Calculated properties

AlCuIrNb (No. 216); r2SCAN meta-GGA (remark: doubtful: the gap is so narrow that the bands may be crossed or inverted); theoretical E_g: 0.1 eV
AlPb2Mn5 (No. 139); PBEsol+SOC; average DOS within approximately ±0.2 eV of the Fermi level: 0.947 states/eV per atom; largest on-site spin moment: 2.843 Bohr magnetons; largest absolute orbital contribution to an atom's magnetic moment: 0.043 Bohr magnetons
KSbI4 (No. 12), (100) biaxial strain, ε = +1.5%; MACE-MPA-0+D3(BJ) (machine-learned potential); volume: 44 Å3/atom
PtPdRhZr (No. 47); WC; average DOS within approximately ±0.2 eV of the Fermi level: 0.764 states/eV per atom; average Fermi velocity: 3.315 10⁵ m/s